## Fe3Ni2 (#166), (0001) slab, 12.3 Å film
LDA results
electron work function: 3.69 eV

## ordered CdS0.5Se0.5 (#156), (11-20) slab, 4.2 Å film
PBE+D3(BJ) results
calculated E_g: 2.46 eV

## ordered Cd0.75Zn0.25S (#215), neutral Va_{Zn}, 32-atom cell
r²SCAN results
remark: doubtful: the moment doesn't fit the electron count, so bands are partly filled on this k-mesh
net spin magnetization integrated over the cell: 0.889 μB
maximum atom-resolved spin moment: 0.104 μB

## TiGeSi (#43), (100) slab, 4.9 Å film
PET-OMAD-S (machine-learned potential) results
E_surf: 1.45 J m-2